First-principles data

K3Sc(PO4)2 in P-3, No. 147 by r2SCAN + spin-orbit coupling -> r2SCAN+SOC band gap 4.96 eV
Cs2NaBAs2 in C2/m by r2SCAN+rVV10 -> average volume per atom 33.4 A^3/atom
SrZn4Ga3 in P4/mmm by r2SCAN -> shortest Ga–Ga distance 2.51 Å, shortest Zn–Ga bond length 2.57 Å, shortest Sr–Ga bond length 3.31 Å
Ce3Ru4Al12 in P63/mmc by r2SCAN -> CIELAB lightness L* 76, a* -1, b* value 3, C* value in CIELAB color space 3
BaCu2SnS4 in P3121, No. 152, 119Sn nuclear gamma resonance (NGR) spectrum by r2SCAN -> Sn isomer shift relative to CaSnO3 or SnO2 1.57 mm/s, quadrupole splitting ΔE_Q of Sn -0.47 mm/s, principal component of the electric field gradient at the tin site 5.67 ×10²¹ V/m², asymmetry parameter of the electric field gradient at Sn 0.19
PrICl2 in P21/m, No. 11 by r2SCAN+rVV10 shifted to the HSE06 gap (remark: 4f levels left out) -> photon energy at which the direct absorption coefficient reaches 1 μm⁻¹ 4.20 eV, calculated optical absorption onset relative to E_g 0.27 eV, photon energy at which the direct absorption coefficient reaches 10 μm⁻¹ 4.67 eV, direct absorption coefficient at 589 nm 0.00 per μm, η_max of an ideal 0.5 μm thick solar cell (direct transitions only) 0.0 %
Na2CuV2O4F6·2H2O in P21/c, No. 14 by r2SCAN+U -> average Bader charge of Na 0.91 e, average Bader charge of Cu 1.36 e, average Bader charge of V 2.39 e, average Bader charge of O -1.00 e, average Bader charge of H 0.64 e, average Bader charge of F -0.76 e
Ag4Zn3Al2 in P-1 by r2SCAN (remark: metallic, and in good metals electrons carry most of the heat) -> ratio of bulk to shear moduli (K/G) 2.38, compressional wave velocity 4.52 km s⁻¹, shear sound velocity 2.35 km s⁻¹, average sound velocity 2.63 km s⁻¹, Debye temperature 313 K, minimum lattice contribution to the thermal conductivity 0.82 W m-1 K-1
Heusler Pd2ZrIn by r2SCAN -> R at λ = 450 nm 36 %, R at λ = 550 nm 42 %, R at λ = 633 nm 36 %, R at λ = 650 nm 36 %
CaRh4Zn8 in I4/mmm, No. 139 by r2SCAN -> principal component of the electric field gradient at the calcium site 2.35 ×10²¹ V/m², asymmetry parameter of the electric field gradient at Ca 0.00, absolute value of the nuclear quadrupole coupling constant of calcium 2.31 MHz, highest Ca NQR frequency 0.496 MHz, principal component of the electric field gradient at the rhodium site -12.3 ×10²¹ V/m², asymmetry parameter of the electric field gradient at Rh 0.18
Hf3FeRu4 in P4/mmm, No. 123 by r2SCAN -> E_form -0.61 eV atom⁻¹
Rb4Y3ScS8 in R-3m, No. 166 by r2SCAN+rVV10 -> mean atoms-in-molecules (AIM) basin volume for Rb 26.8 Å³, mean atoms-in-molecules (AIM) basin volume for Y 14.5 Å³, mean atoms-in-molecules (AIM) basin volume for Sc 10.7 Å³, mean atoms-in-molecules (AIM) basin volume for S 32.3 Å³